periclase (magnesium oxide), copper substituting for magnesium, charge -1, no free-carrier scattering, 1e20 defects/cm³ | r²SCAN + T-matrix and Boltzmann transport (remark: this method missed its lab check on dopants that give free carriers; the defect's scattering is probably a little low) | relative reduction in κ$_{ph}$ (300 K): 19 % | increase in thermal resistivity at 300 K: 4.5 m K/kW
aqueous cleavage of the Hf-O bond of Hf(OH)3-OAl(OH)2(H2O) (a cluster model of doped or mixed HfO2) by HF2⁻, 3 further explicit waters, etchant at 1 mol/L, a path on which the metal first binds the new group | PBE0-D3(BJ)/SMD//B3LYP-D4 (remark: this method missed its lab check; includes the metal's uptake of water; the metal may hold too few waters; forms with a further bridge, which can be much lower, were left out) | free energy of the product complex with respect to the isolated reactants at 25 °C: -113.5 kJ mol⁻¹
m-zirconia, rhenium substituting for zirconium, net spin 1 μB at charge -2 and 0 μB at charge -3 | r²SCAN (remark: one charge is never the lowest (negative U); the spin is unsure; a lower electronic state was found; one vibration describes it poorly; such values missed their lab check) | HR factor, q = -2, starting at the q = -3 geometry: 33 | effective phonon energy ħΩ in charge state -2, along the -2/-3 configuration coordinate: 17 meV | HR factor, q = -3, starting at the q = -2 geometry: 38 | effective phonon energy ħΩ in charge state -3, along the -2/-3 configuration coordinate: 22 meV
InGaZnO$_{4}$ (amorphous, low density, 4.75 g/cm³), Zn atom (bonded to 4 O; to 5 O without the defect; 2.75 Å from the defect) at an O vacancy holding one H (charge +1; as H on metal; the missing O was bonded to 2 In, 1 Ga and 1 Zn; nearest metals Ga at 2.0 Å, In at 2.0 Å, In at 2.5 Å, Zn at 2.8 Å and Zn at 3.5 Å) | r²SCAN (remark: such values missed their lab check; a learned potential made the glass) | zinc-67 quadrupolar coupling C_Q: -44.4 MHz | asymmetry η$_{Q}$ of the quadrupole coupling tensor: 0.86